{"compound": "La3Au2As4", "space_group": "C2/m, no. 12", "method": "r2SCAN+rVV10", "elastic tensor component C22 [GPa]": 125, "elastic tensor component C23 [GPa]": 38.9}
{"compound": "SrIr2In5", "space_group": "Immm, no. 71", "system": "193Ir Mössbauer spectrum", "method": "DFT (r2SCAN)", "quadrupole splitting ΔEQ of Ir [mm/s]": 1.68, "principal EFG component Vzz at the Ir site [×10²¹ V/m²]": 9.69, "EFG asymmetry parameter η at the Ir site": 0.88}
{"compound": "V5Se2S6", "space_group": "C2/m, no. 12", "method": "r2SCAN shifted to the HSE06 gap", "theoretical absorption onset energy minus bandgap [eV]": 0.27, "direct optical absorption onset E_onset at 10 μm⁻¹ [eV]": 1.16, "direct absorption coefficient at 589 nm [per μm]": 34, "limiting efficiency of a 0.5-micrometre-thick solar cell based on the direct absorption spectrum [%]": 18.1}
{"compound": "SrAgW2O8", "space_group": "P-1, no. 2", "method": "r2SCAN shifted to the HSE06 gap", "589 nm refractive index": 1.81}
{"compound": "Li4Pu3TiS8", "space_group": "C2/m, no. 12", "method": "DFT (r2SCAN)", "total magnetic moment per atom [μB per atom]": 1.00}
{"compound": "WTe2", "space_group": "P-6m2, no. 187", "method": "HSE06 + spin-orbit coupling", "ratio of c-axis electrical conductivity to relaxation time at 600 K without doping [×10¹⁸ per Ω m s]": 0.00016, "ratio of c-axis electrical conductivity to relaxation time at 900 K without doping [×10¹⁸ per Ω m s]": 0.0061}
{"compound": "Fe3V2W(PO4)6", "space_group": "R3, no. 146", "method": "r2SCAN+U shifted to the HSE06 gap", "direct absorption coefficient at 589 nm [per μm]": 6.8}
{"compound": "Zn4B6O13", "space_group": "I-43m, no. 217", "system": "C atom occupying an O lattice site, 2a site at x = 0, y = 0, z = 0, growth conditions giving the lowest defect formation energy", "method": "r2SCAN with HSE06 band edges", "formation energy at the VBM for charge state +3 [eV]": -0.86}
{"compound": "Sc4FeCu", "space_group": "P4/mmm, no. 123", "method": "r2SCAN + spin-orbit coupling", "magnetocrystalline anisotropy coefficient [MJ/m³]": -0.033, "magnetic anisotropy energy (MAE) [meV per magnetic atom]": -0.024}
{"compound": "interface between AlO1.09N0.27 and monolayer MoSe2", "method": "DFT (r2SCAN)", "remark": "a learned potential made the glass; this method failed its lab check", "dielectric layer mass density [g/cm³]": 2.942, "optical dielectric constant of the insulator": 2.980}
{"compound": "BaAg2SiSe4", "space_group": "I222, no. 23", "method": "r2SCAN+rVV10", "one-dimensional r.m.s. amplitude of vibration of silver atoms at 0 K [Å]": 0.055, "one-dimensional r.m.s. amplitude of vibration of barium atoms at 0 K [Å]": 0.042, "one-dimensional r.m.s. amplitude of vibration of silicon atoms at 0 K [Å]": 0.049, "one-dimensional r.m.s. amplitude of vibration of selenium atoms at 0 K [Å]": 0.046}
{"compound": "Ti3Au2Al", "space_group": "P4/mmm, no. 123", "system": "197Au Mössbauer spectrum", "method": "DFT (r2SCAN)", "quadrupole splitting ΔEQ of Au [mm/s]": -2.17, "principal EFG component Vzz at the Au site [×10²¹ V/m²]": -20.5, "EFG asymmetry parameter η at the Au site": 0.00}
{"compound": "bcc Rb", "method": "revPBE+D3", "K0 [GPa]": 3, "expt.": "bulk modulus 2.61 GPa (isothermal, diamond anvil cell XRD)"}
{"compound": "Fm-3m CaS(100) on Fd-3m C(100)", "method": "r2SCAN+rVV10 with HSE06 band edges", "valence-band offset (CaS minus C) [eV]": -1.08, "conduction-band offset (CaS minus C) [eV]": -2.99}
{"compound": "MnAu2F8", "space_group": "P-1", "method": "r2SCAN+U+rVV10 shifted to the HSE06 gap", "direct absorption coefficient at 589 nm [per μm]": 14}
{"compound": "Ca2Au4Al5", "space_group": "Fmmm, no. 69", "method": "DFT (r2SCAN)", "principal EFG component Vzz at the Au site [×10²¹ V/m²]": -21.4, "EFG asymmetry parameter η at the Au site": 0.19}
{"compound": "Na2PdC2", "space_group": "P-3m1, no. 164", "method": "HSE06 + spin-orbit coupling", "intrinsic a-axis conductivity normalised by the relaxation time τ at 900 K [×10¹⁸ per Ω m s]": 0.0017, "ratio of c-axis electrical conductivity to relaxation time at 900 K without doping [×10¹⁸ per Ω m s]": 0.0031}
{"compound": "LiI", "space_group": "Fm-3m", "method": "LAK", "TO phonon frequency at Γ [cm-1]": 71.7, "expt.": "zone-centre TO phonon 144 cm⁻¹ (NaCl structure)"}
{"compound": "FeCo4Pt5", "space_group": "Pmmm", "method": "DFT (r2SCAN)", "EFG asymmetry parameter η at the Fe site": 0.58}
{"compound": "Ca5In2N4", "space_group": "Cmce, no. 64", "method": "DFT (r2SCAN)", "formation energy from the elements [eV per atom]": -0.83}
{"compound": "MgCu2", "space_group": "Fd-3m, no. 227", "method": "SCAN", "longitudinal elastic wave velocity [km/s]": 5.18, "shear sound velocity [km/s]": 2.69, "θD [K]": 372, "expt.": "Debye temperature 336 K (C15, from elastic constants)"}
{"compound": "BaSrO2", "space_group": "R-3m, no. 166", "system": "Cl atom occupying an O lattice site, in the growth environment that most promotes this defect", "method": "r2SCAN with HSE06 band edges", "remark": "further charges may be stable", "formation energy at the VBM for charge state 0 [eV]": 1.56}
{"compound": "ScPu2Br6", "space_group": "C2/m, no. 12", "method": "r2SCAN+rVV10 shifted to the HSE06 gap", "direct absorption coefficient at 589 nm [per μm]": 21}
{"compound": "SrAu2In", "space_group": "R-3m", "method": "DFT (r2SCAN)", "abs(CQ) for Au [MHz]": 288, "highest NQR transition frequency for Au [MHz]": 144}
{"compound": "Ba3Rh2O9", "space_group": "R-3c, no. 167", "method": "r2SCAN + spin-orbit coupling", "magnetic anisotropy energy (MAE) [meV per magnetic atom]": 1.0}
{"compound": "Tm3B5O12", "space_group": "Pmna", "system": "C on O's site, site 4g at 0.25 0.34 0.25", "method": "r2SCAN with HSE06 band edges", "remark": "further charges may be stable", "full width at half maximum of the emission band at 300 K for electron capture at charge +1 [eV]": 0.97}
{"compound": "CaLaPdAu", "space_group": "Amm2, no. 38", "system": "197Au Mössbauer spectrum", "method": "DFT (r2SCAN)", "quadrupole splitting ΔEQ of Au [mm/s]": -1.03, "principal EFG component Vzz at the Au site [×10²¹ V/m²]": -9.72, "EFG asymmetry parameter η at the Au site": 0.03}
{"compound": "CaHf2Pt2", "space_group": "I4/mmm", "method": "DFT (r2SCAN)", "principal EFG component Vzz at the Hf site [×10²¹ V/m²]": 20.5}
{"compound": "UIrS4", "space_group": "P2/m, no. 10", "method": "r2SCAN+rVV10", "monolayer IP [eV]": 6.04, "monolayer electron affinity χ [eV]": 5.28, "monolayer thickness between outermost atomic centers [Å]": 3.05, "layer strain upon isolation from the bulk [%]": 0.0}
{"compound": "Au2ZrGe", "space_group": "P4/mmm", "method": "DFT (r2SCAN)", "principal EFG component Vzz at the Au site [×10²¹ V/m²]": -9.94, "EFG asymmetry parameter η at the Au site": 0.16, "abs(CQ) for Au [MHz]": 131, "highest NQR transition frequency for Au [MHz]": 66.0}
{"compound": "interface of In0.1875Ga0.8125As0.1875Sb0.8125 with InP1−xSbx (x = 0.3125) (substrate: GaSb(001))", "method": "HSE06 + spin-orbit coupling", "conduction-band offset (InP0.6875Sb0.3125 minus In0.1875Ga0.8125As0.1875Sb0.8125) [eV]": -0.150, "theoretical Eg(InP0.6875Sb0.3125) [eV]": 0.573}
{"compound": "Ba2Pt4Ga3Sn", "space_group": "P-4m2", "method": "DFT (r2SCAN)", "elastic tensor component C44 [GPa]": 26.6, "elastic tensor component C66 [GPa]": 6.7}